DFT results

Task: estimate the r2SCAN+rVV10 result for TlCr2Se4 in P2/m.
Answer: density of states at the Fermi energy 0.32 per eV per atom

Task: estimate the r²SCAN result for Mg2Rh2Ge3 in C2/m.
Answer: real part of the dielectric constant at a wavelength of 633 nm 2.6 and absorptive part ε_2 of the complex permittivity for 633 nm light 16

Q: What does r²SCAN give for Ag2Au9Zn4 in #164?
A: The mean atoms-in-molecules (AIM) basin volume for Ag is 17.5 Å3, the mean atoms-in-molecules (AIM) basin volume for Au is 19.9 Å3 and the mean atoms-in-molecules (AIM) basin volume for Zn is 12.2 Å3.

Q: What does r2SCAN+rVV10 give for TlLaBr4 in #15?
A: The convex hull distance ΔE_hull is 123 meV/atom, the cohesive energy (E_coh) is 3.83 eV per atom, the ρ_calc is 4.59 g/cm³ and the formation enthalpy with spin-orbit coupling is -1.716 eV per atom.

Q: What does r2SCAN+rVV10 give for KBaLaBr6 in #163?
A: The energy separation between the two highest valence bands is 0.00 eV.

Q: What does r2SCAN+rVV10 give for Sn3S in #25?
A: The number of electrons in occupied 5s states per Sn atom is 1.6, the occupied Sn 5s band center relative to the Fermi level is -7.11 eV, the number of electrons in occupied 5p states per Sn atom is 2.3, the occupied Sn 5p band center relative to the Fermi level is -3.69 eV, the number of electrons in occupied 3p states per S atom is 4.6 and the occupied S 3p band center relative to the Fermi level is -3.86 eV.

Task: estimate the r²SCAN result for ordered BaW0.5Mo0.5O4 in #82.
Answer: m_e* 4.60 mₑ

Q: What does r²SCAN give for Cs8ZrMo6O24 in #12?
A: The V_zz at the Zr nucleus is -3.33 ×10²¹ V/m², the Zr-site field-gradient asymmetry parameter is 0.75, the magnitude of e²qQ/h at the Zr site is 14.2 MHz and the highest-frequency Zr NQR line is 3.91 MHz.